Task: estimate the GFN1-xTB (tight binding) result for Ge5 Si1 (#11) (remark: without LO-TO splitting).
Answer: highest phonon wavenumber at q = 0 (without LO–TO splitting) 315 cm⁻¹

Task: estimate the HSE06 result for Cu1 Hf1 Ir1 (#63) (remark: without LO-TO splitting).
Answer: highest phonon wavenumber at q = 0 (without LO–TO splitting) 232 cm⁻¹

Task: estimate the PBEsol result for Ge2 Pb3 Ru1 Y3 (#189) (remark: without LO-TO splitting).
Answer: highest phonon wavenumber at q = 0 (without LO–TO splitting) 199 cm⁻¹

Task: estimate the HSE06 result for BaPbCoGe2 (I4mm) (remark: without LO-TO splitting).
Answer: highest phonon wavenumber at q = 0 (without LO–TO splitting) 218 cm⁻¹

Q: What does MACE-MPA-0 (machine-learned potential) give for Cu3 Ti1 (#221) (remark: without LO-TO splitting)?
A: The highest phonon wavenumber at q = 0 (without LO–TO splitting) is 214 cm⁻¹.

Q: What does SevenNet-0 (machine-learned potential) give for PbCdSn2Se4 (I4/mmm) (remark: without LO-TO splitting)?
A: The highest phonon wavenumber at q = 0 (without LO–TO splitting) is 129 cm⁻¹.

Q: What does PET-OMat-S (machine-learned potential) give for Fe5 Sn1 (#65) (remark: without LO-TO splitting)?
A: The highest phonon wavenumber at q = 0 (without LO–TO splitting) is 298 cm⁻¹.

Q: What does PET-OMat-S (machine-learned potential) give for In1 La2 N1 Sc1 (#123) (remark: without LO-TO splitting)?
A: The highest phonon wavenumber at q = 0 (without LO–TO splitting) is 328 cm⁻¹.

Task: estimate the HSE06 result for Nb2 Pb1 Ti1 (#131) (remark: without LO-TO splitting).
Answer: highest phonon wavenumber at q = 0 (without LO–TO splitting) 258 cm⁻¹

Q: What does PBEsol give for Bi1 Cd2 Cs2 P1 (#99) (remark: without LO-TO splitting)?
A: The highest phonon wavenumber at q = 0 (without LO–TO splitting) is 208 cm⁻¹.

Q: What does EAM (force field) give for Al1 Cu1 (#221) (remark: without LO-TO splitting)?
A: The highest phonon wavenumber at q = 0 (without LO–TO splitting) is 240 cm⁻¹.

Q: What does PBEsol give for Cu1 Ga2 Hf1 (#63) (remark: without LO-TO splitting)?
A: The highest phonon wavenumber at q = 0 (without LO–TO splitting) is 258 cm⁻¹.

Task: estimate the MACE-MPA-0 (machine-learned potential) result for SrCu2SiSe4 (I222) (remark: without LO-TO splitting).
Answer: highest phonon wavenumber at q = 0 (without LO–TO splitting) 371 cm⁻¹

Q: What does MACE-MPA-0 (machine-learned potential) give for Cd2 Si1 Te4 (#121) (remark: without LO-TO splitting)?
A: The highest phonon wavenumber at q = 0 (without LO–TO splitting) is 335 cm⁻¹.

Q: What does MACE-MPA-0 (machine-learned potential) give for Na2HgSiSSe3 (Cm) (remark: without LO-TO splitting)?
A: The highest phonon wavenumber at q = 0 (without LO–TO splitting) is 482 cm⁻¹.

Task: estimate the PET-OMat-S (machine-learned potential) result for WCo4Ga3 (P4/mmm) (remark: without LO-TO splitting).
Answer: highest phonon wavenumber at q = 0 (without LO–TO splitting) 254 cm⁻¹

Task: estimate the MACE-MPA-0 (machine-learned potential) result for NiIn2O4 (Imma) (remark: without LO-TO splitting).
Answer: highest phonon wavenumber at q = 0 (without LO–TO splitting) 614 cm⁻¹

Q: What does MACE-MPA-0+D3(BJ) (machine-learned potential) give for C13H9NSe (#19) (remark: doubtful: it relaxed to a cell whose proportions differ from the given one's by over 8%; without LO-TO splitting)?
A: The highest phonon wavenumber at q = 0 (without LO–TO splitting) is 3171 cm⁻¹.

Task: estimate the PET-OMat-S+D3(BJ) (machine-learned potential) result for Al3 Ga1 In1 Sb7 Y2 (#8) (remark: without LO-TO splitting).
Answer: highest phonon wavenumber at q = 0 (without LO–TO splitting) 355 cm⁻¹

Task: estimate the PET-OMAD-S (machine-learned potential) result for Al5N4As (R-3m) (remark: without LO-TO splitting).
Answer: highest phonon wavenumber at q = 0 (without LO–TO splitting) 798 cm⁻¹

Task: estimate the r2SCAN result for Bi5 In1 Mg2 (#139) (remark: doubtful: it relaxed to a cell whose proportions differ from the given one's by over 8%; without LO-TO splitting).
Answer: highest phonon wavenumber at q = 0 (without LO–TO splitting) 108 cm⁻¹

Q: What does r2SCAN give for ordered Sn1.5SiGe0.5N4 (#8) (P = 10 GPa) (remark: without LO-TO splitting)?
A: The highest phonon wavenumber at q = 0 (without LO–TO splitting) is 940 cm⁻¹.

Task: estimate the SevenNet-0 (machine-learned potential) result for ordered Sr0.5Ca0.5CuF4 (#97) (remark: without LO-TO splitting).
Answer: highest phonon wavenumber at q = 0 (without LO–TO splitting) 446 cm⁻¹

Task: estimate the MACE-MPA-0 (machine-learned potential) result for Co2 Ni3 Pt2 (#160) (remark: without LO-TO splitting).
Answer: highest phonon wavenumber at q = 0 (without LO–TO splitting) 251 cm⁻¹